DFT results

Task: estimate the PET-OMat-S (machine-learned potential) result for Cd₂AgRh in Fm3̄m.
Answer: lowest zone-center optical phonon frequency (negative if imaginary) 98.68 cm⁻¹

Task: estimate the DFT (PBE) result for AgZnSi in P-6m2 (on the lattice of CdZnSi).
Answer: calculated bandgap energy 0.0 eV

Q: What does DFT (PBEsol) give for a sheet of ordered GeS₀.₅Se₀.₅ (+2% in-plane biaxial strain)?
A: The ⟨dNN⟩ is 2.434 Å, the out-of-plane distance between the outermost atoms is 2.472 Å, the shortest bond length from Ge to its first coordination sphere is 2.360 Å and the maximum distance from Ge to its first-shell neighbors is 3.067 Å.

Q: What does DFT-LDA give for Pd₇Fe₃Mn₂ in Fmmm (remark: not the ground state)?
A: The density of states N(E) averaged over approximately EF ± 0.4 eV is 0.925 states/eV per atom, the spin polarization around the Fermi energy is -37.10 % and the max. atomic spin moment ms is 3.499 Bohr magnetons.